Computed values

[HSE06 hybrid DFT] Y-Au-Ag compound Y₃Au₂Ag₃ (P6̄2m, hexagonal), ε_[112̄0] = +3%, uniaxial: computed E_gap = 0.00 eV
[PET-OMat-S (machine-learned potential)] Zn₈HgMgSe₆Te₄ (C2, monoclinic): Voigt–Reuss–Hill shear modulus = 21.85 GPa, E_VRH = 56.74 GPa, isotropic Poisson ratio (VRH) = 0.298, longitudinal sound speed in the polycrystalline material = 3.776 km/s, isotropic aggregate V_S = 2.024 km/s, Debye temperature from elastic constants = 224.4 K
[GGA-PBEsol] L12 NbRu3 (Pm-3m): atomic volume = 14.3 Å³ per atom
[r2SCAN meta-GGA] lead manganese tungsten oxide PbMnWO₆ (P312, trigonal): single-crystal elastic constant C44 = 42.25 GPa, maximum local spin moment = 2.831 μ_B, isotropic Poisson ratio (VRH) = 0.307, longitudinal sound speed in the polycrystalline material = 4.853 km/s, isotropic aggregate V_S = 2.560 km/s, Debye temperature from elastic constants = 358.9 K
[MACE-MPA-0 (machine-learned potential)] Pt-Rh compound Pt₅Rh₃ (R3̄m, rhombohedral): single-crystal elastic constant C44 = 77.97 GPa, isotropic Poisson ratio (VRH) = 0.345, longitudinal sound speed in the polycrystalline material = 4.543 km/s, isotropic aggregate V_S = 2.211 km/s, Debye temperature from elastic constants = 299.3 K
[GGA-PBEsol] Al₂In₄PSb₅ (P3m1, trigonal), constrained to the Ga₄Al₂PSb₅ lattice: computed E_gap = 0.00 eV
[r²SCAN+SOC] Pd₃Sb₂S₈ (P3̄m1, trigonal): computed minimum direct band gap = 1.138 eV
[HSE06+D3(BJ)] zirconium molybdenum oxide ZrMo₂O₈ (P3̄m1, trigonal): computed E_gap = 4.74 eV
[PBEsol+SOC] Ba-Ca-Sn compound BaCa₂Sn₄ (Immm, orthorhombic): electronic DOS in a window of about ±0.2 eV centered on the Fermi energy = 0.475 states/eV per atom
[rVV10] C26H26S2 (P-1), at 2 GPa (remark: doubtful: the cell isn't fully relaxed): directional harmonic mean hole mass ⟨1/m_h*⟩⁻¹ = 1.393 m₀
[PBEsol+D3(BJ)] Ag₄SiGeS₆ (Cm, monoclinic): directional harmonic mean hole mass ⟨1/m_h*⟩⁻¹ = 0.946 m₀
[DFT-LDA] Sn₂MoS₂Se₄ (P3m1, trigonal), under 6 GPa: electronic DOS in a window of about ±0.2 eV centered on the Fermi energy = 0.190 states/eV per atom
[DFT-LDA] Ni2Mn (P-3m1) (remark: not the ground state): min. optical phonon freq. at Γ (imag. as negative) = 97.68 1/cm
[r²SCAN-L] Ir₂CoMoV₂Si₃ (Amm2, orthorhombic): magnetic moment = 0.44 μB/atom
[DFT-LDA] Zr₈C₄O (P4̄m2, tetragonal), (001) in-plane biaxial strain of +0.5%: electronic DOS in a window of about ±0.4 eV centered on the Fermi energy = 0.561 states/eV per atom
[DFT-LDA] BClBrI (P2₁/m, monoclinic) (remark: doubtful: it includes the strain energy of another functional's geometry): E_f = -0.69 eV per atom